crystal & space group & functional & mean atomic volume [Å³/atom] \\
\hline
monoclinic NbMo4WCN5 & Pm, #6 & HSE06 & 10 \\
MgYPd$_5$P$_2$ & P4/mmm & MACE-MPA-0 (machine-learned potential) & 16 \\
Rb$_3$NbSe$_2$Te$_2$ & Fmm2 & r²SCAN & 41 \\
SnSiGe2 & Imm2 & PBEsol & 25 \\
Ag$_2$Co$_2$TeO$_6$ & C2/m & PBEsol & 13 \\
HfZr2TiS6O2 & C2 & PBEsol & 21 \\
Hf2Ni2GaBi & I-42d & r²SCAN & 18 \\
Tl$_2$SnF$_2$BrCl$_3$ & C2 & rev-vdW-DF2 & 26 \\